Simulation summary

1. KCuH2 (space group I-42d): GGA-PBEsol incompressibility 35 GPa
2. Ge$_{2}$Ru$_{3}$Sc$_{3}$Si (space group P$\bar{6}$2m): GGA-PBEsol incompressibility 165 GPa
3. Hf$_{2}$Ir (space group I4/mmm): MACE-MPA-0 (machine-learned potential) incompressibility 186 GPa
4. Co$_{3}$Zn (space group P4/mmm): GGA-PBEsol incompressibility 195 GPa